Computed values

Task: estimate the r²SCAN with a full core hole result for an O atom (neighbours Ga at 1.80 Å (which has 4 O), Ga at 1.86 Å (4 O), In at 2.38 Å (6 O)) in amorphous InGaZnO4 (cooled at 270 K/ps) (defect-free, quenched sample 1, 1 eV broadening, energy scale calibrated to ZnO's measured peak) (remark: such values missed their lab check; a learned potential made the glass).
Answer: oxygen K-edge photoabsorption onset (defined by σ reaching 0.25 Mb) 532.33 eV, O K-edge XAS centroid (528–548 eV) 538.64 eV, position of the 1st of 3 absorption peaks at the O K edge 534.6 eV, O K-edge photoabsorption peak location (no. 2 of 3) 539.1 eV and O K-edge XAS peak energy E_peak (3rd of 3) 542.4 eV

Q: What does HSE06 ΔSCF on r²SCAN+rVV10 geometries give for an N atom (in C7H12HfN; bonded to 2 C and Hf; accepting an H bond from O) of the adsorbed product of the step O-Hf(C5H5)(NMe2)2* + H2 → O-HfH(C5H5)(NMe2)* + HNMe2 (earlier: HfCp(NMe2)3 binds at O-H and loses NMe2 as HNMe2) on α-cristobalite SiO2(101) surface with 4.9 single silanol groups per nm² (surface coverage 0.61 nm⁻²) (remark: not checked against measurements; the product may have lower forms)?
A: The nitrogen 1s binding energy relative to that of N bonded to 2 C and one Hf in cyclopentadienyl tris(dimethylamino)hafnium vapour is 0.79 eV.